compound	space group	case	method	remark	result
RuNbO4	#113	F at the O position (FO) (next to 1 Nb and 2 Ru), on 1 of 16 sublattice sites	HSE06	doubtful: the cell isn't fully relaxed	energy of substitution -0.7 eV
In3Ga4P3As4	#160	neutral In-on-Ga antisite (InGa) (site 4 of 4), cell size N_atoms = 42	r2SCAN	-	average outward displacement of the defect's nearest neighbors 0.133 Å; maximum host-atom displacement 0.143 Å
Mn3Al9Si	P63/mmc	V substituting for Mn, 1 in 6	PBEsol+DMFT	-	maximum long-time d-shell magnetic moment in the paramagnetic phase 0.953 μB; largest instantaneous d-shell magnetic moment 2.084 μB
SrV3O8	#12	(110) face, 14.0 Å thin film	HSE06	-	largest local magnetic moment (spin contribution) 0.832 μB
Mo4S2SeTe5	P3m1	As substituting for S (site 2 of 2), 1 in 6	vdW-DF-C09	doubtful: it includes the strain energy of another functional's geometry	energy of substitution 1.5 eV
palmierite-type K2PbMo2O8	-	-	HSE06	-	calculated energy band gap 4.6 eV
orthorhombic tungsten diphosphide	-	(100) face, 4.7 Å thin film	HSE06	-	WF 4.6 eV
Hf4PtS10	#12	ultrathin sheet, 1L nanosheet	rVV10	-	CBM effective mass 0.72 m₀
Hf2CrSi2	#127	(100) face, 9.6 Å thin film	SevenNet-0 (machine-learned potential)	-	surface formation energy 2.5 J/m2
ordered Zr0.5Ti0.5Te2	#10	vanadium at the Zr position, on 1 of 4 sublattice sites	optB86b-vdW	-	DOS within ~0.4 eV of E_F 0.491 states/eV per atom; spin polarisation near the Fermi level 20.79 %; total spin moment per cell 2.013 μB; largest local magnetic moment (spin contribution) 1.636 μB
Ba2Cu3AgO4	#12	-	PBEsol+D3(BJ)	-	hole conductivity effective mass (directional harmonic mean) 0.739 m₀; excess enthalpy over a mechanical mixture of I41/amd BaAg2O2 and I41/amd BaCu2O2 -2.961 meV/atom
Ca6Mg5Al	#12	Zn at the Mg position (ZnMg) (site 1 of 3), on 1 of 10 sublattice sites	rev-vdW-DF2	doubtful: it includes the strain energy of another functional's geometry	energy of substitution -0.3 eV